a-Si3N4 surface (4.3 NH2 nm⁻², 4.3 NH nm⁻²), band of the antisymmetric N-H stretch of hydrogen-bonded NH2 bonded to Si (one mode per cell) at the reacting site before the step N-H* + Hf(NMe2)4 → N-Hf(NMe2)3* + HNMe2, cell covering 1.2 square nanometres
functional: PBEsol
remark: one small patch, and a learned potential made the glass
mean bond length ⟨r⟩ of the stretching bonds: 1.019 Å

amorphous In-Ga oxide (In:Ga = 1:5), Ga atom (bonded to 4 O; 2.84 Å from the defect) at an O vacancy holding one H (charge -1; as H on metal; the missing O was bonded to 1 In and 2 Ga; nearest metals Ga at 1.3 Å, Ga at 1.8 Å, In at 2.4 Å, Ga at 3.1 Å and Ga at 3.6 Å)
functional: r2SCAN
remark: not checked against measurements; a learned potential made the glass; the structure isn't a minimum in HSE06; it may ionize in a larger cell; metals trap two of the electrons, and in HSE06 such forms are almost never as stable as charge +1; without the cell's charged background, about 0.2 eV higher per unit of positive charge; with the core hole its sign may differ
initial-state Ga 1s binding energy relative to the average for gallium in the defect-free film: -0.39 eV
initial-state contribution to the Ga 1s binding energy shift, referenced to the same atom with no defect present: -0.17 eV

clean ZrN(100) surface, ordered monolayer of the carboxylic acid C13H26O2 (R-COOH → RCOO* + ½ H2, R = dodecyl), surface density 3.82 molecules per nm², 2 in each cell
functional: rev-vdW-DF2
number of gauche defects in the tails: 0 per cell
mean number of surface anchoring bonds: 2 per molecule
mean d(O_mol–Zr_surf): 2.21 Å

hydroxylated α-Al2O3(0001), with 15.3 bridging OH per nm², band of the bend of CH bonded to two C and Ru (mixed with the C-C stretch of CH bonded to two C and Ru; the highest in wavenumber of 5 such; 2 modes per cell) at the reacting site after the step O-H* + RuCp2 → O-Ru(C5H5)* + CpH, 1.4 nm² cell
functional: r2SCAN+rVV10
remark: such values missed their lab check in r2SCAN+rVV10; the product may have lower forms
harmonic wave number of the lowest-energy mode in the band: 1409 1/cm
highest harmonic frequency in the band: 1417 1/cm

monoclinic HfO2(001)/amorphous SiO2 stack, O atom (bonded to 2 Hf at 1.92 to 1.97 Å with an angle of 109°; 3.2 Å from the defect's centre; 0.3 Å into the monoclinic HfO2 from the interface) at an O vacancy (charge -2; 3.5 Å into the monoclinic HfO2 from the interface) in a stack
functional: HSE06
remark: one small model of the interface
ground-state intrinsic atomic orbital (IAO) charge on the oxygen atom: -0.69 e

interstitial N2 molecule in amorphous In-Ga-Zn oxide (In:Ga:Zn = 3:2:1), void-adjacent site where it sits as molecular N2 in charge state 0, neither N bonded to a metal, EF at the CBM, relative to N2 gas
functional: DD-PBE0
remark: a learned potential made the glass; not checked against measurements; without dispersion; one site in one model; includes a lasting rearrangement of the glass
formation energy in charge state 0: 1.61 eV

diamond cubic Si in Fd-3m, Au on Si's site next to In on Si's site, charge +1, spin 1/2, about Cs symmetry, nucleus: Au with 3 Si at 2.40 to 2.43 Å and 1 In at 2.73 Å, part of the defect, 2.4 Å from the atom with the most spin
functional: r2SCAN on HSE06 geometries
remark: transition-metal guests' couplings missed their lab check
¹⁹⁷Au isotropic hyperfine coupling constant: -38.4 MHz
b(¹⁹⁷Au) (A∥ = A_iso + 2b): 14.0 MHz

aqueous conversion of [Pb(HPO4)(H2O)4] (roughly square pyramidal, singlet, ligand bound by 1 phosphoryl O, protonated at phosphoryl O) to [Pb(HPO4)(H2O)2] (trigonal pyramidal, singlet, ligand bound by 1 phosphoryl O, protonated at phosphoryl O), balanced by liquid water; ligand, in any protonation state: phosphate
functional: LC-ωPBE-D3(BJ)/SMD//B3LYP-D4 with no outer waters
remark: not checked against measurements
standard ΔG at 25 °C: -24.5 kJ/mol

ferroelectric orthorhombic HfO2, Ti incorporated on the Hf sublattice complexed with Zr incorporated on the Hf sublattice, charge +1, spin 1/2, about C1 symmetry, nucleus: Zr with 7 O at 2.01 to 2.51 Å, part of the defect, 4.68 Å from the atom with the most spin
functional: HSE06
remark: hardly checked against measurements for such a metal; a lower, rearranged state exists; the electron may be partly the host's own; the isotropic part lacks core polarization
⁹¹Zr dipolar hyperfine term T (A∥ = a_iso + 2T): -1.39 MHz

GaN in P63mc, cleavage fracture on a (10-10) plane decorated with Y_Ga substitutional defects, wurtzite-type, 1 Y per 4 planar primitive cells (1.51 at./nm²), electrically neutral cell, fracture through the 1.84 Å gap between atomic planes, Ga and N in the outermost layer of each face
functional: r2SCAN
remark: not checked against measurements
change in the work of rigid separation from the pure host value, per yttrium atom: -0.96 eV
theoretical cohesive strength for rigid-block separation: 34.9 GPa
relative change in peak traction with respect to the pure crystal: -6.7 %

bare Co(0001), ordered monolayer of the phosphonic acid C6H6F9O3P (R-PO(OH)2 → RPO3H* + ½ H2, R = 1H,1H,2H,2H-perfluorohexyl), 3.17 molecules per nm², 1 per cell
functional: rev-vdW-DF2
remark: this kind of calculation missed its lab check; such changes were mostly too negative
work function shift ΔΦ on coating: -0.23 eV

amorphous SiO2 of ordinary density, built by bond switching, reaction Si-O + HBr → Si-Br + H-O of one molecule with one Si-O bond, at one 1.64 Å bond picked for a low transition state, with the attacked Si bonded to 4 O, and the leaving O to 2 Si at an angle of 113° to the bond
functional: r2SCAN on r2SCAN+rVV10 geometries
remark: barely checked against measurements; the glass is a bond-switching model; probably about 0.2 eV too low, to judge by coupled cluster on molecules; the highest of 2 saddles
saddle-point energy (isolated molecule + pristine glass taken as zero): 0.95 eV
transition-state energy above the molecule's lowest state beside the bond: 0.89 eV

a free-standing (101) film of 5 cation layers cut from tetragonal (P42/nmc) Hf0.5Zr0.5O2, indexed on a 3.6 × 3.6 × 5.2 Å cell, Hf and Zr in alternate planes, with 4 × (O replaced by NH) on each face per 45 Å² cell
functional: r2SCAN+rVV10
remark: not checked against measurements
magnitude of the in-plane cation off-centering relative to the anions at the slab center: 0.076 Å

CHC(C)NH adsorbate on the Co/Si-terminated CoSi2(110) facet
functional: rev-vdW-DF2
net adsorbate charge (Bader partitioning of the electron density): -2.88 e
work function shift on adsorption at 1 adsorbate per 1.21 nm²: -0.34 eV
ω_max of the adsorbate (harmonic): 3344 1/cm

bare In0.5Ga0.5As(110), surface Ga atom (bonded to 3 As, and to P of the adsorbate; 0.6 Å below the adsorbate-free surface's top heavy atom) beside intact adsorbed PH3, coverage 0.69 per nm²
functional: r2SCAN+rVV10
remark: the alloy is an ordered stand-in
minimum Ga–As bond length: 2.45 Å
maximum Ga–As bond length: 2.47 Å
Ga–P(ads) bond length: 2.49 Å

binding of the H2PO4⁻ anion to [Bi(H2PO4)(H2O)7]²⁺ yielding [Bi(H2PO4)2(H2O)4]⁺ + 3 H2O in water, ligand, in any protonation state: phosphate
functional: PBE0-D3(BJ)/SMD//B3LYP-D4 with no outer waters
remark: the same calculation in ωB97M-V/SMD missed its lab check; the method's mean absolute error on like measurements is 10.0 log units
log10 of the complex formation constant at 25 °C: 11.4